* Mo6InSi (space group P4/mmm), on the lattice of Mo6AlSi: r2SCAN mean NN distance 2.715 Å, average of the 12 shortest interatomic distances from the In site 2.815 Å